Task: estimate the r2SCAN+rVV10 result for the etch step CH3F(g) → CH3 (on 1 O) + F (on 3 La), with the surface's La-O formed (CH3F breaking its C-F bond) on bare hexagonal La2O3(0001) (in-plane cell area of 1.20 nm²).
Answer: scissile F–C bond length in the transition structure 1.95 Å and transition-state imaginary frequency ν‡ (lower limit) 544 1/cm

Q: What does r2SCAN+rVV10 give for the etch step CF4(g) → CF3 (near the surface, with no covalent bond to it) + F (on 1 Ga) (CF4 breaking its C-F bond) on GaP (110) surface, no adsorbates (cell area 1.25 nm²)?
A: The F-C separation at the saddle point (bond broken in the reaction) is 2.20 Å and the ν_imag of the transition state (lower bound) is 181 1/cm.